Cd2HgZn3S6 (space group P3m1) by DFT (PBEsol) -> hole mass (harmonic mean over directions) 0.378 m_e, shear modulus (Hill average) 23.14 GPa, Young's modulus (Hill average) 62.28 GPa, elastic constant C11 95.81 GPa, elastic constant C12 52.17 GPa